r²SCAN-D4/SMD//B3LYP-D4 with 12 explicit outer waters run on the aqueous equilibrium [VO(H2O)5]²⁺ + C3H2O4²⁻ ⇌ [VO(C3H2O4)(H2O)3] + 2 H2O, ligand, in any protonation state: malonate (remark: the same calculation in ωB97M-V/SMD missed its lab check; the method's mean absolute error on like measurements is 2.9 log units; a structure keeps a stray imaginary mode) finished: log10 of the complex formation constant at 25 °C = 11.5
PBE0-D3(BJ)/SMD//B3LYP-D4 with 12 explicit outer waters run on displacement of one H2O from [Pb(H2O)6]²⁺(aq) by HPO4²⁻(aq) to form [Pb(HPO4)(H2O)5](aq), ligand, in any protonation state: phosphate (remark: the same calculation in ωB97M-V/SMD missed its lab check; the method's mean absolute error on like measurements is 3.3 log units) finished: log10 of the complex formation constant at 25 °C = 6.9
PBE0-D3(BJ)/SMD//B3LYP-D4 with no outer waters run on aqueous-phase ligand exchange equilibrium [Ce(H2O)8]³⁺ + CH4N2O ⇄ [Ce(CH4N2O)(H2O)7]³⁺ + H2O, ligand, in any protonation state: urea (remark: the same calculation in ωB97M-V/SMD missed its lab check; the method's mean absolute error on like measurements is 10.0 log units) finished: log10 of the complex formation constant at 25 °C = 1.0
r²SCAN-D4/SMD//B3LYP-D4 with 12 explicit outer waters run on aqueous-phase ligand exchange [VO(H2O)5]²⁺ + C6H5O7³⁻ → [VO(C6H5O7)(H2O)2]⁻ + 3 H2O, ligand, in any protonation state: citrate (remark: the same calculation in ωB97M-V/SMD missed its lab check; the method's mean absolute error on like measurements is 2.9 log units; a structure keeps a stray imaginary mode) finished: log10 of the complex formation constant at 25 °C = 15.4